At the DFT-LDA level, Ir4ZrCaSi4 (P4/mmm) shows a density of states within about 0.4 eV of the Fermi level of 0.314 states/eV per atom. According to TM, Rh2TiHfSi2 (Pmn21) has a density of states within about 0.4 eV of the Fermi level of 0.670 states/eV per atom and an energy of mixing from TiRhSi and HfRhSi in the Pnma structure of 5.786 meV/atom. According to GGA-PBEsol, N at the C position (next to 6 Nb) in MoNb2TaC2 (P3m1) (1 of 8 replaced) has a density of states within about 0.4 eV of the Fermi level of 0.388 states/eV per atom. According to rev-vdW-DF2, neutral interstitial S in ZrHf3S5Te3 (P3m1) (supercell size: 48 atoms) has a density of states within about 0.4 eV of the Fermi level of 0.214 states/eV per atom. At the rSCAN level, FeRuLaSi2 (I-4m2) shows a density of states within about 0.4 eV of the Fermi level of 0.609 states/eV per atom. According to HSE, Ni3Pt4Mo (C2/m) has a density of states within about 0.4 eV of the Fermi level of 0.343 states/eV per atom and a largest spin moment on one atom of 1.350 μB. At the DFT-LDA level, La substituting for Nb in Nb3Au (Pm-3n) (16.7% La) shows a density of states within about 0.4 eV of the Fermi level of 0.971 states/eV per atom. According to HSE12s, Li substituting for Ag in Sr7Ag3 (P63mc) (8.33% Li) has a density of states within about 0.4 eV of the Fermi level of 0.781 states/eV per atom. At the r2SCAN+SOC level, a neutral interstitial N atom in Bi3Pd2Ba (R-3m) (supercell size: 24 atoms) shows a density of states within about 0.4 eV of the Fermi level of 0.403 states/eV per atom. At the BEEF-vdW level, a neutral Ni monovacancy (next to 8 Al and 4 Ni) in Al5Ni3PtTi (P1) (supercell size: 30 atoms) shows a density of states within about 0.4 eV of the Fermi level of 0.496 states/eV per atom. At the BEEF-vdW level, neutral antisite Ti on the Zr sublattice in Ti3ZrN2 (Amm2) (supercell size: 24 atoms) shows a density of states within about 0.4 eV of the Fermi level of 0.560 states/eV per atom. According to SOGGA11, SrPdIn (Pnma) has a density of states within about 0.4 eV of the Fermi level of 0.530 states/eV per atom.